Computed values

Task: estimate the hybrid DFT (HSE06) result for interstitial H near the interface of GeO2 on Ge(111) (2.2 Å into the amorphous GeO2 from interface 1, bonded to 1 O at charge +1, bonded to 1 O at charge -1) (remark: one site in one model; the H stays a proton, with its electrons on the stack's own atoms; this method missed its lab check).
Answer: (+1/-1) charge transition level above the Ge VBM 0.64 eV, Ec − E(+1/-1), Ge 0.03 eV, thermodynamic charge-state transition energy (+1/-1) measured from the valence band top of amorphous GeO2 4.00 eV and trap depth below the conduction band of amorphous GeO2, +1/-1 transition 1.18 eV